cubic GaAs (gallium(III) arsenide) in F-43m, stretched along [100], otherwise unconstrained | PBEsol (remark: the same calculation in r2SCAN missed its lab check) | ideal strength in tension (first peak of the true stress vs. strain curve) 18.1 GPa
AlN (aluminum nitride) in P63mc, periodically ordered alloy containing 1 C_N per 8 N lattice sites, wurtzite structure, neutral Al8N7C cell of symmetry Cm, in tension along [0001], other stresses relaxed | RPBE (remark: not checked against measurements; the functionals may not fail in the same way; the cell distorts with no load, and only one orientation of that was followed; earlier instabilities weren't tested) | ideal strength in tension (first peak of the true stress vs. strain curve) 33.7 GPa | engineering strain at the peak of the tensile stress–strain curve 14.2 % | change in ideal tensile strength relative to the pure host -5.0 %
cubic Si (silicon) in Fd-3m, uniaxial tension along [111] superimposed on a constant hydrostatic tensile stress of 2 GPa, other stress components relaxed, stress and strain relative to the hydrostatic state | PBEsol (remark: not checked against measurements) | ideal strength in tension (first peak of the true stress vs. strain curve) 18.1 GPa | engineering strain at the peak of the tensile stress–strain curve 17.5 %
Mo in Im-3m, under a constant hydrostatic tension of 2 GPa, in tension along [100], other stresses relaxed, stress and strain counted from the hydrostatic state | r2SCAN (remark: not checked against measurements) | ideal strength in tension (first peak of the true stress vs. strain curve) 31.0 GPa | engineering strain at the peak of the tensile stress–strain curve 12.5 %